First-principles data

At the PBEsol+DMFT level, Sc3Ni2Zn in P4/mmm shows a largest long-lived d-shell local moment in the paramagnetic state of 0.063 Bohr magnetons, a largest instantaneous d-shell magnetic moment of 1.013 Bohr magnetons and a quasiparticle mass renormalization of 1.104. At the PBEsol+DMFT level, tetragonal Ba2MoO4 in I4/mmm, #139 shows a largest long-lived d-shell local moment in the paramagnetic state of 0.943 Bohr magnetons, a largest instantaneous d-shell magnetic moment of 1.888 Bohr magnetons and a quasiparticle mass renormalization of 2.088. At the PBEsol+DMFT level, wolframite-type indium orthovanadate ((001) plane strained biaxially by +1.5%) shows a largest long-lived d-shell local moment in the paramagnetic state of 0.046 Bohr magnetons and a largest instantaneous d-shell magnetic moment of 1.455 Bohr magnetons. At the PBEsol+DMFT level, Hf3NbCN3 in Pm-3m shows a largest long-lived d-shell local moment in the paramagnetic state of 0.139 Bohr magnetons, a largest instantaneous d-shell magnetic moment of 1.614 Bohr magnetons and a quasiparticle mass renormalization of 1.085. At the PBEsol+DMFT level, tetragonal Ti8Mo2NiPt in I4/mmm, #139 shows a largest long-lived d-shell local moment in the paramagnetic state of 0.194 Bohr magnetons, a largest instantaneous d-shell magnetic moment of 1.761 Bohr magnetons and a quasiparticle mass renormalization of 1.194. According to PBEsol+DMFT, trigonal MoRuIrO6 in P3m1, #156 (+1% biaxial strain in (0001), no Poisson relaxation) has a largest long-lived d-shell local moment in the paramagnetic state of 1.833 Bohr magnetons and a largest instantaneous d-shell magnetic moment of 2.172 Bohr magnetons. According to PBEsol+DMFT, Ta2WMoC4 in Pmm2 has a largest long-lived d-shell local moment in the paramagnetic state of 0.079 Bohr magnetons, a largest instantaneous d-shell magnetic moment of 1.713 Bohr magnetons and a quasiparticle mass renormalization of 1.015. According to PBEsol+DMFT, monoclinic VTaGe4 in C2/m, #12 has a largest long-lived d-shell local moment in the paramagnetic state of 0.178 Bohr magnetons, a largest instantaneous d-shell magnetic moment of 1.900 Bohr magnetons and a quasiparticle mass renormalization of 1.145.